Li replacing Al paired with Zn replacing Al in AlN (aluminum nitride) (in its lowest form at each charge) was studied in HSE06 (remark: not checked against measurements), where its relaxation volume (charge state -1, electron reservoir at the VBM) equals 8.2 Å^3, its relaxation volume of the defect with charge -1, electron chemical potential at the CBM equals 1.2 Å^3, its gradient of formation energy against tensile biaxial strain, (001) plane, charge -1, p-type limit (E_F at VBM) equals -300 meV/%, its minimum ∂E_form/∂ε over orientations, uniaxial tension along [100] with lateral relaxation, charge state -1, Fermi level at E_v equals -126 meV/% and its formation energy change per unit tensile strain under [100] uniaxial stress, highest value over orientations, q = -1, E_F at the valence band maximum equals -97 meV/%. Within r2SCAN ΔSCF on r2SCAN+rVV10 geometries, a Nb atom (bonded to 5 Cl, and to O of the surface) of intact adsorbed NbCl5 on non-crystalline HfO₂ carrying 6.7 OH per nm² of surface (coverage 0.84 per nm²) (remark: not checked against measurements; one small patch, and a learned potential made the glass; a bond of the surface opens; less sure for a transition metal in a compound) is found to have a Nb 3d5/2 BE shift, initial-state part (reference: Nb bonded to 5 Cl in gas-phase NbCl₅) of -1.68 eV. Sc on La's site in hexagonal La2O3 (space group P-3m1) (charge +1, spin 1/2, about Cs symmetry, nucleus: La with 7 O at 2.33 to 2.77 Å, 2.77 Å from the atom with the most spin, mean of 2 alike) was studied in r2SCAN on HSE06 geometries (remark: the isotropic part lacks core polarization), where its ¹³⁹La isotropic hyperfine coupling constant equals -16.3 MHz and its axial component T of the ¹³⁹La A-tensor (A∥ = a_iso + 2T) equals -1.03 MHz. Within optB88-vdW//rev-vdW-DF2, the reaction RhCp(CO)2* → Rh(cyclo[CCHCHCHCH])(CO)2* + H* on Rh(211) precovered with 11.2 H per nm² (1.78 nm² cell) (remark: the same calculation in rev-vdW-DF2 missed its lab check on clean surfaces' barriers; the barrier may be too low, as DFT didn't follow the whole path; DFT didn't follow the whole path; the saddle is mainly another motion than the bond's breaking) is found to have a transition-state energy referenced to the vapor-phase reactant of -2.63 eV. A surface Ti atom (bonded to 5 N, and to O of the adsorbate; level with the adsorbate-free surface's top heavy atom; one of 2 alike) beside reacted BuPO3H2 (split into C4H10O3P (on Ti) and H (on Ti)) on bare TiN(100) (coverage 0.56 per nm²) was studied in r2SCAN ΔSCF on r2SCAN+rVV10 geometries (remark: its lab check passed, but had no case like this; other products may be lower), where its titanium 2p3/2 core-electron binding energy shift (ΔCEBE) from the same level in the substrate equals 0.53 eV, its initial-state Ti 2p3/2 chemical shift referenced to the substrate signal equals 0.62 eV and its final-state contribution to the Ti 2p3/2 core-level shift relative to the substrate peak equals -0.09 eV. Within RPBE//rev-vdW-DF2, the reaction Ir(acac)3* → Ir(CH3C(O)CC(CH3)O)(acac)2* + H* on Ir(111) precovered with 23.0 B per nm² (1.61 nm² cell, acac: acetylacetonate) (remark: the layer has a lower arrangement that the search missed; the barrier may be too high, as the path starts above the reactants' lowest state; the search may have missed a lower arrangement of the layer) is found to have an activation energy (E_a) relative to the adsorbed reactant state of 2.55 eV, a transition-state energy referenced to the vapor-phase reactant of 2.32 eV and an E_TS(covered) − E_TS(clean), both relative to the gas phase of 0.24 eV. Ta(CH₃O)₅(NH) on N-terminated ε-TaN(101̄1) was studied in optB88-vdW//rev-vdW-DF2 (remark: the same calculation in rev-vdW-DF2 missed its lab check), where its formation energy with Ta(s), CH₄(g), H₂O(g), NH₃(g) and H₂(g) as reference species equals -4.08 eV. hexagonal NbSi₂ (niobium disilicide) (space group P6₂22, #180) (C40 structure, in tension along [2-1-10], other stresses relaxed) was studied in r²SCAN, where its separation of the neighboring silicon atoms pulled apart most under tensile loading to 0% strain equals 2.840 Å, its separation of the neighboring silicon atoms pulled apart most under tensile loading to 1% strain equals 2.870 Å, its separation of the neighboring silicon atoms pulled apart most under tensile loading to 2.5% strain equals 2.914 Å, its separation of the neighboring silicon atoms pulled apart most under tensile loading to 5% strain equals 2.987 Å, its separation of the neighboring silicon atoms pulled apart most under tensile loading to 7.5% strain equals 3.063 Å and its separation of the neighboring silicon atoms pulled apart most under tensile loading to 10% strain equals 3.141 Å.